{"formula": "Co3FeO8", "sg": "#9", "xc": "r2SCAN+U", "fully spin-polarised energy range at the top of the valence band [eV]": 0.47, "fully spin-polarised energy range at the bottom of the conduction band [eV]": 1.14}
{"formula": "RbNpO2(CO3)", "sg": "#31", "xc": "r2SCAN+U", "fully spin-polarised energy range at the top of the valence band [eV]": 1.24, "fully spin-polarised energy range at the bottom of the conduction band [eV]": 0.28}